First-principles data

Q: What does r²SCAN+U give for monoclinic Cr3O5 (space group C2/c)?
A: The shear modulus G is 115 GPa and the Young's modulus is 293 GPa.

Q: What does r²SCAN give for trigonal ScHfTiN3 (space group P3m1)?
A: The shear modulus G is 178 GPa and the Young's modulus is 432 GPa.

Task: estimate the r²SCAN+U result for orthorhombic KVO3 (space group Pbcm).
Answer: shear modulus G 11 GPa and Young's modulus 31 GPa

Task: estimate the r²SCAN result for Y4Al4O11 (space group P1).
Answer: shear modulus G 114 GPa and Young's modulus 283 GPa

Q: What does r²SCAN+rVV10 give for orthorhombic CdAl2GeN4 (space group Pmn2_1)?
A: The shear modulus G is 101 GPa and the Young's modulus is 257 GPa.

Q: What does r²SCAN+U give for Li2MnF6 (space group R3)?
A: The shear modulus G is 24 GPa and the Young's modulus is 60 GPa.

Task: estimate the r²SCAN result for rhombohedral Hf4N3Se2 (space group R-3m).
Answer: shear modulus G 77 GPa and Young's modulus 199 GPa

Task: estimate the r²SCAN+rVV10 result for rhombohedral In5Te6 (space group R-3m).
Answer: shear modulus G 15 GPa and Young's modulus 40 GPa